Formula  Case  Method  Remark  SD over samples of E_f,min + Em,LR, q = +1 [eV]
amorphous indium tin oxide (In:Sn = 9:1 in atomic ratio) with interstitial hydrogen  Fermi energy at EC, chemical potential set by ½H2  HSE06 (relaxed in HSE06)  a learned potential made the glass; the activation energy is too high, to judge by measurements on In-Ga-Zn oxides  0.11